Calculated properties

1. OsReAsS3 (P21): r2SCAN+rVV10 energy of formation -0.46 eV/atom
2. vanadium ruthenium phosphide VRuP (No. 59): GGA-PBEsol energy of formation -0.73 eV/atom
3. KZrF5 (I-4m2): r²SCAN energy of formation -3.74 eV/atom
4. hafnium tungsten nitride Hf3WN3 (No. 129): r²SCAN energy of formation -1.62 eV/atom
5. RbMn2SbO (No. 107): r²SCAN energy of formation -0.84 eV/atom
6. sodium lead cobalt oxide NaPb2CoO6 (No. 193): r²SCAN energy of formation -1.20 eV/atom
7. Rb2HfBi2 (Ibam): r²SCAN energy of formation -0.45 eV/atom
8. tetragonal chalcocite (Cu2S): r2SCANh energy of formation -0.26 eV/atom; vs observed: Cu2S (chalcocite, P21/c): formation enthalpy = -79.5 kJ/mol (298.15 K)
9. Hf5Sn2Te3S9 (No. 8): r²SCAN energy of formation -1.37 eV/atom
10. cesium strontium manganese telluride Cs4SrMnTe4 (No. 23): GGA-PBE energy of formation -1.02 eV/atom
11. Ti2Rh4Sn3 intermetallic (No. 166): r²SCAN energy of formation -0.65 eV/atom
12. Mn4PdZn intermetallic (No. 123): r²SCAN energy of formation -0.25 eV/atom
13. SrZn2 intermetallic (No. 141): r²SCAN energy of formation -0.24 eV/atom
14. lithium iron fluoride LiFe2F6 (No. 149): r2SCAN+U energy of formation -2.67 eV/atom
15. Ca4Mg12ZrAl12 intermetallic (No. 217): r²SCAN energy of formation -0.16 eV/atom
16. Mn7Zr2S11 (C2/m): r2SCAN+rVV10 energy of formation -1.26 eV/atom